First-principles data

formula & system & method & remark & theoretical mean position of the second-lowest impurity band in the band gap with respect to the valence band top [eV] & theoretical E_min − E_VBM of the second-lowest impurity band in the gap [eV] & theoretical upper band edge of the 2nd-lowest gap impurity band above the VB edge [eV] & electron occupancy of the next-to-lowest impurity band in the gap [%] & fraction of the second-lowest impurity band in the gap localized on I [%] & localization on the atoms neighbouring I of the second-lowest in-gap impurity band [%] \\
\hline
In2O3 (Ia-3) with I on 1.04% of the O sites (4.8×10²⁰ cm⁻³) & periodic array of neutral dopants, at the undoped r2SCAN lattice, no spin-orbit coupling & LAK on r2SCAN geometries & not checked against measurements & 0.48 & 0.47 & 0.49 & 100 & 22 & 4 \\